DFT results

| crystal | symmetry | theory | result |
|---|---|---|---|
| SrBeGe$_{2}$O$_{6}$ | C2/c, #15 | r2SCAN | electron mass (at 8° from c) 0.38 m_e; electron mass (along b) 0.53 m_e; electron mass (at 8° from the normal to the bc plane) 0.55 m_e |
| Li$_{2}$CeHgSe$_{4}$ | P2/m, #10 | r2SCAN | electron density of states mass 40 m_e; effective density of conduction states at 300 K 6.3e+21 per cm³; distance to the next conduction band 0.00 eV; hole mass 0.73 m_e; hole density of states mass 1.5 m_e; effective density of valence states at 300 K 4.7e+19 per cm³ |